Within DFT (r2SCAN), a (0 1 0) slab of monoclinic SnPd₃Mn₂ [C2/m] is found to have a vacuum work function of 4.42 eV. Within DFT (r2SCAN), a (0 0 1) slab of orthorhombic Tl₆Sr₅Na [Immm] is found to have a vacuum work function of 2.95 eV. The (10-2) surface of Ta6W3Re [P21/m] was studied in DFT (r2SCAN), where its vacuum work function equals 4.83 eV. A (1 0 7) slab of orthorhombic Sn₄Ag₄Ba₃ [Immm] was studied in DFT (r2SCAN), where its vacuum work function equals 3.47 eV. Within DFT (r2SCAN), the (11-23) surface of Pr2Ir3Al [R-3m] is found to have a vacuum work function of 3.44 eV. Within DFT-PBEsol, the (100) surface of LiMgPdSb [F-43m] is found to have a vacuum work function of 3.92 eV. A (1 0 5) slab of ThCr2Si2-type Ir₂YSi₂ was studied in DFT-PBEsol, where its vacuum work function equals 4.08 eV. A (1 3 1) slab of orthorhombic Nb₅Ge [Cmmm] was studied in DFT (LDA), where its vacuum work function equals 4.73 eV. The (210) surface of LaTiBi3 [Pbcm] was studied in r²SCAN+rVV10, where its vacuum work function equals 4.07 eV. Within DFT (r2SCAN), the (0001) surface of Zr6N [P-31m] is found to have a vacuum work function of 4.27 eV. A (0001) slab of hexagonal GaZr₄C₂ [P6₃/mmc] was studied in r²SCAN+rVV10, where its vacuum work function equals 4.61 eV. Within DFT (r2SCAN), a (0 1 1) slab of monoclinic MnSiB [P2₁/m] is found to have a vacuum work function of 4.91 eV.